Computed values

1. a-InGaZnO (In:Ga:Zn = 3:2:1), O atom (bonded to 1 In and 2 Ga at 1.79 to 2.04 Å), defect-free, quenched sample 7: HSE06 on r2SCAN geometries (remark: such values missed their lab check; a learned potential made the glass) C_Q (e²qQ/h) of ¹⁷O 6.25 MHz
2. bare In0.5Ga0.5As(110) surface, C atom (bonded to 3 H and C; one of 2 alike) of intact adsorbed acetylacetone (enol), coverage 0.69 per nm²: r2SCAN ΔSCF on r2SCAN+rVV10 geometries (remark: its lab check passed, but had no case like this; the alloy is an ordered stand-in; less sure, as electrons probably drifted into a level that the hole pulls down) C 1s core-level binding energy (CLBE, from the surface's pre-adsorption vacuum level, aligned to one measured peak) 290.36 eV
3. bare TiN(100), ordered monolayer of the carboxylic acid C13H23F3O2 (R-COOH → RCOO* + ½ H2, R = 12,12,12-trifluorododecyl), 3.74 molecules per nm², 1 per cell: rev-vdW-DF2 number of gauche defects in the tails 0 per cell, average number of bonds to the surface 2 per molecule, mean d(O_mol–Ti_surf) 2.08 Å
4. second transition state in the aqueous cleavage of the Si-Si bond of SiH-Si at a corner of a ten-atom cage cut from silicon and capped with H, as on a (111) face (a cluster model of silicon) by water (helped by NH3), 3 further explicit waters, etchant at 1 mol/L, direct path with no adduct; at this point: H transfer: ωB97M-V/SMD//B3LYP-D4 IAO atomic charge at the Si centre 0.70 e, leaving-silicon IAO charge -0.08 e